Calculated properties

Within r²SCAN+rVV10, non-crystalline Te-Ge-Se-Ag (27 at.% Ge, 25 at.% Se and 18 at.% Ag, balance Te) (remark: a learned potential made the glass; this method failed its lab check; its conductivities tend to be low) is found to have a 600 K thermal conductivity by the Allen-Feldman (AF) method of 0.172 W/(m K). Within r²SCAN+rVV10, non-crystalline Ge-Sb-Te (32 at.% Sb and 32 at.% Te, balance Ge) (remark: a learned potential made the glass; this method failed its lab check; its conductivities tend to be low) is found to have a 100 K thermal conductivity by the Allen-Feldman (AF) method of 0.149 W/(m K), a 150 K thermal conductivity by the Allen-Feldman (AF) method of 0.156 W/(m K), a 200 K thermal conductivity by the Allen-Feldman (AF) method of 0.158 W/(m K), a 250 K thermal conductivity by the Allen-Feldman (AF) method of 0.160 W/(m K), a 400 K thermal conductivity by the Allen-Feldman (AF) method of 0.161 W/(m K) and a 500 K thermal conductivity by the Allen-Feldman (AF) method of 0.161 W/(m K). Within r²SCAN+rVV10, non-crystalline AlLaMgON (23.5 at.% Al, 9.8 at.% La, 9.4 at.% Mg, 53.3 at.% O and 4 at.% N) (remark: a learned potential made the glass; this method failed its lab check; its conductivities tend to be low) is found to have a 600 K thermal conductivity by the Allen-Feldman (AF) method of 1.18 W/(m K). Within r²SCAN+rVV10, amorphous In64Hf19Si17 oxide (remark: a learned potential made the glass; this method failed its lab check; its conductivities tend to be low) is found to have a 600 K thermal conductivity by the Allen-Feldman (AF) method of 0.790 W/(m K). Within r²SCAN+rVV10, amorphous B54N46 at 2.151 g/cm³ (remark: a learned potential made the glass; this method failed its lab check; its conductivities tend to be low) is found to have a 100 K thermal conductivity by the Allen-Feldman (AF) method of 0.411 W/(m K), a 150 K thermal conductivity by the Allen-Feldman (AF) method of 0.698 W/(m K), a 200 K thermal conductivity by the Allen-Feldman (AF) method of 0.980 W/(m K), a 250 K thermal conductivity by the Allen-Feldman (AF) method of 1.24 W/(m K), a 400 K thermal conductivity by the Allen-Feldman (AF) method of 1.79 W/(m K) and a 500 K thermal conductivity by the Allen-Feldman (AF) method of 2.03 W/(m K). Within r²SCAN+rVV10, non-crystalline Se-Ga (24 at.% Ga, balance Se) (remark: a learned potential made the glass; this method failed its lab check; its conductivities tend to be low) is found to have a 600 K thermal conductivity by the Allen-Feldman (AF) method of 0.157 W/(m K). non-crystalline Se-Sb-S (40 at.% Sb and 5 at.% S, balance Se) was studied in r²SCAN+rVV10 (remark: a learned potential made the glass; this method failed its lab check; its conductivities tend to be low), where its 100 K thermal conductivity by the Allen-Feldman (AF) method equals 0.165 W/(m K), its 150 K thermal conductivity by the Allen-Feldman (AF) method equals 0.177 W/(m K), its 200 K thermal conductivity by the Allen-Feldman (AF) method equals 0.183 W/(m K), its 250 K thermal conductivity by the Allen-Feldman (AF) method equals 0.185 W/(m K), its 400 K thermal conductivity by the Allen-Feldman (AF) method equals 0.188 W/(m K) and its 500 K thermal conductivity by the Allen-Feldman (AF) method equals 0.189 W/(m K). non-crystalline B<sub>0.58</sub>N<sub>0.42</sub>:H (31 at.% H, density 2.009 g/cm³) was studied in r²SCAN+rVV10 (remark: a learned potential made the glass; this method failed its lab check; its conductivities tend to be low), where its 100 K thermal conductivity by the Allen-Feldman (AF) method equals 0.381 W/(m K), its 150 K thermal conductivity by the Allen-Feldman (AF) method equals 0.615 W/(m K), its 200 K thermal conductivity by the Allen-Feldman (AF) method equals 0.827 W/(m K), its 250 K thermal conductivity by the Allen-Feldman (AF) method equals 1.01 W/(m K), its 400 K thermal conductivity by the Allen-Feldman (AF) method equals 1.40 W/(m K) and its 500 K thermal conductivity by the Allen-Feldman (AF) method equals 1.56 W/(m K). non-crystalline zinc indium silicon oxide (Zn<sub>0.66</sub>In<sub>0.29</sub>Si<sub>0.05</sub>O<sub>1.195</sub>) was studied in r²SCAN+rVV10 (remark: a learned potential made the glass; this method failed its lab check; its conductivities tend to be low), where its 100 K thermal conductivity by the Allen-Feldman (AF) method equals 0.441 W/(m K), its 150 K thermal conductivity by the Allen-Feldman (AF) method equals 0.561 W/(m K), its 200 K thermal conductivity by the Allen-Feldman (AF) method equals 0.641 W/(m K), its 250 K thermal conductivity by the Allen-Feldman (AF) method equals 0.694 W/(m K), its 400 K thermal conductivity by the Allen-Feldman (AF) method equals 0.773 W/(m K) and its 500 K thermal conductivity by the Allen-Feldman (AF) method equals 0.796 W/(m K). Within r²SCAN+rVV10, non-crystalline Sc-doped Al<sub>2</sub>O<sub>3</sub> (8 cation % Sc) (remark: a learned potential made the glass; this method failed its lab check; its conductivities tend to be low) is found to have a 100 K thermal conductivity by the Allen-Feldman (AF) method of 0.570 W/(m K), a 150 K thermal conductivity by the Allen-Feldman (AF) method of 0.910 W/(m K), a 200 K thermal conductivity by the Allen-Feldman (AF) method of 1.17 W/(m K), a 250 K thermal conductivity by the Allen-Feldman (AF) method of 1.37 W/(m K), a 400 K thermal conductivity by the Allen-Feldman (AF) method of 1.69 W/(m K) and a 500 K thermal conductivity by the Allen-Feldman (AF) method of 1.80 W/(m K). Within r²SCAN+rVV10, non-crystalline zirconium titanium lead oxide (Zr<sub>0.5</sub>Ti<sub>0.3</sub>Pb<sub>0.2</sub>O<sub>1.8</sub>) (remark: a learned potential made the glass; this method failed its lab check; its conductivities tend to be low) is found to have a 600 K thermal conductivity by the Allen-Feldman (AF) method of 0.961 W/(m K). Within r²SCAN+rVV10, non-crystalline Se-Te-As-Ge (27 at.% Te, 14 at.% As and 11 at.% Ge, balance Se) (remark: a learned potential made the glass; this method failed its lab check; its conductivities tend to be low) is found to have a 600 K thermal conductivity by the Allen-Feldman (AF) method of 0.126 W/(m K). Within r²SCAN+rVV10, non-crystalline strontium zirconium oxide (Sr<sub>0.5</sub>Zr<sub>0.5</sub>O<sub>1.5</sub>) (remark: a learned potential made the glass; this method failed its lab check; its conductivities tend to be low) is found to have a 600 K thermal conductivity by the Allen-Feldman (AF) method of 0.830 W/(m K). Within r²SCAN+rVV10, non-crystalline Te-Se-Si (35 at.% Se and 25 at.% Si, balance Te) (remark: a learned potential made the glass; this method failed its lab check; its conductivities tend to be low) is found to have a 100 K thermal conductivity by the Allen-Feldman (AF) method of 0.104 W/(m K), a 150 K thermal conductivity by the Allen-Feldman (AF) method of 0.110 W/(m K), a 200 K thermal conductivity by the Allen-Feldman (AF) method of 0.114 W/(m K), a 250 K thermal conductivity by the Allen-Feldman (AF) method of 0.116 W/(m K), a 400 K thermal conductivity by the Allen-Feldman (AF) method of 0.119 W/(m K) and a 500 K thermal conductivity by the Allen-Feldman (AF) method of 0.119 W/(m K). Within r²SCAN+rVV10, non-crystalline Si<sub>0.662</sub>C<sub>0.085</sub>N<sub>0.254</sub>:H (29 at.% H, density 2.487 g/cm³) (remark: a learned potential made the glass; this method failed its lab check; its conductivities tend to be low) is found to have a 100 K thermal conductivity by the Allen-Feldman (AF) method of 0.399 W/(m K), a 150 K thermal conductivity by the Allen-Feldman (AF) method of 0.561 W/(m K), a 200 K thermal conductivity by the Allen-Feldman (AF) method of 0.668 W/(m K), a 250 K thermal conductivity by the Allen-Feldman (AF) method of 0.739 W/(m K), a 400 K thermal conductivity by the Allen-Feldman (AF) method of 0.851 W/(m K) and a 500 K thermal conductivity by the Allen-Feldman (AF) method of 0.885 W/(m K). Within r²SCAN+rVV10, non-crystalline Se-Te-Ag-Sb (27 at.% Te, 23 at.% Ag and 23 at.% Sb, balance Se) (remark: a learned potential made the glass; this method failed its lab check; its conductivities tend to be low) is found to have a 100 K thermal conductivity by the Allen-Feldman (AF) method of 0.162 W/(m K), a 150 K thermal conductivity by the Allen-Feldman (AF) method of 0.170 W/(m K), a 200 K thermal conductivity by the Allen-Feldman (AF) method of 0.173 W/(m K), a 250 K thermal conductivity by the Allen-Feldman (AF) method of 0.175 W/(m K), a 400 K thermal conductivity by the Allen-Feldman (AF) method of 0.176 W/(m K) and a 500 K thermal conductivity by the Allen-Feldman (AF) method of 0.176 W/(m K). Within r²SCAN+rVV10, non-crystalline ITZO (Sn:Zn:In = 51:35:14) (remark: a learned potential made the glass; this method failed its lab check; its conductivities tend to be low) is found to have a 100 K thermal conductivity by the Allen-Feldman (AF) method of 0.436 W/(m K), a 150 K thermal conductivity by the Allen-Feldman (AF) method of 0.578 W/(m K), a 200 K thermal conductivity by the Allen-Feldman (AF) method of 0.677 W/(m K), a 250 K thermal conductivity by the Allen-Feldman (AF) method of 0.746 W/(m K), a 400 K thermal conductivity by the Allen-Feldman (AF) method of 0.853 W/(m K) and a 500 K thermal conductivity by the Allen-Feldman (AF) method of 0.885 W/(m K). non-crystalline SiYCaON (30 at.% Si, 6.1 at.% Y, 4.5 at.% Ca, 30.9 at.% O and 28.5 at.% N) was studied in r²SCAN+rVV10 (remark: a learned potential made the glass; this method failed its lab check; its conductivities tend to be low), where its 100 K thermal conductivity by the Allen-Feldman (AF) method equals 0.408 W/(m K), its 150 K thermal conductivity by the Allen-Feldman (AF) method equals 0.599 W/(m K), its 200 K thermal conductivity by the Allen-Feldman (AF) method equals 0.739 W/(m K), its 250 K thermal conductivity by the Allen-Feldman (AF) method equals 0.841 W/(m K), its 400 K thermal conductivity by the Allen-Feldman (AF) method equals 1.02 W/(m K) and its 500 K thermal conductivity by the Allen-Feldman (AF) method equals 1.08 W/(m K). Within r²SCAN+rVV10, non-crystalline tantalum aluminum niobium oxide (Ta<sub>0.51</sub>Al<sub>0.31</sub>Nb<sub>0.18</sub>O<sub>2.19</sub>) (remark: a learned potential made the glass; this method failed its lab check; its conductivities tend to be low) is found to have a 100 K thermal conductivity by the Allen-Feldman (AF) method of 0.348 W/(m K), a 150 K thermal conductivity by the Allen-Feldman (AF) method of 0.480 W/(m K), a 200 K thermal conductivity by the Allen-Feldman (AF) method of 0.577 W/(m K), a 250 K thermal conductivity by the Allen-Feldman (AF) method of 0.650 W/(m K), a 400 K thermal conductivity by the Allen-Feldman (AF) method of 0.779 W/(m K) and a 500 K thermal conductivity by the Allen-Feldman (AF) method of 0.823 W/(m K). Within r²SCAN+rVV10, amorphous Ga17Se83 (remark: a learned potential made the glass; this method failed its lab check; its conductivities tend to be low) is found to have a 600 K thermal conductivity by the Allen-Feldman (AF) method of 0.147 W/(m K). non-crystalline aluminum magnesium zirconium oxide (Al<sub>0.66</sub>Mg<sub>0.22</sub>Zr<sub>0.12</sub>O<sub>1.45</sub>) was studied in r²SCAN+rVV10 (remark: a learned potential made the glass; this method failed its lab check; its conductivities tend to be low), where its 100 K thermal conductivity by the Allen-Feldman (AF) method equals 0.538 W/(m K), its 150 K thermal conductivity by the Allen-Feldman (AF) method equals 0.834 W/(m K), its 200 K thermal conductivity by the Allen-Feldman (AF) method equals 1.05 W/(m K), its 250 K thermal conductivity by the Allen-Feldman (AF) method equals 1.21 W/(m K), its 400 K thermal conductivity by the Allen-Feldman (AF) method equals 1.47 W/(m K) and its 500 K thermal conductivity by the Allen-Feldman (AF) method equals 1.55 W/(m K). non-crystalline Se-As-Te (32 at.% As and 29 at.% Te, balance Se) was studied in r²SCAN+rVV10 (remark: a learned potential made the glass; this method failed its lab check; its conductivities tend to be low), where its 600 K thermal conductivity by the Allen-Feldman (AF) method equals 0.137 W/(m K). non-crystalline lanthanum silicon zirconium scandium oxide (La<sub>0.49</sub>Si<sub>0.23</sub>Zr<sub>0.16</sub>Sc<sub>0.12</sub>O<sub>1.695</sub>) was studied in r²SCAN+rVV10 (remark: a learned potential made the glass; this method failed its lab check; its conductivities tend to be low), where its 100 K thermal conductivity by the Allen-Feldman (AF) method equals 0.390 W/(m K), its 150 K thermal conductivity by the Allen-Feldman (AF) method equals 0.524 W/(m K), its 200 K thermal conductivity by the Allen-Feldman (AF) method equals 0.615 W/(m K), its 250 K thermal conductivity by the Allen-Feldman (AF) method equals 0.677 W/(m K), its 400 K thermal conductivity by the Allen-Feldman (AF) method equals 0.773 W/(m K) and its 500 K thermal conductivity by the Allen-Feldman (AF) method equals 0.803 W/(m K). non-crystalline tantalum niobium zirconium gallium oxide (Ta<sub>0.59</sub>Nb<sub>0.22</sub>Zr<sub>0.1</sub>Ga<sub>0.09</sub>O<sub>2.36</sub>) was studied in r²SCAN+rVV10 (remark: a learned potential made the glass; this method failed its lab check; its conductivities tend to be low), where its 600 K thermal conductivity by the Allen-Feldman (AF) method equals 0.836 W/(m K).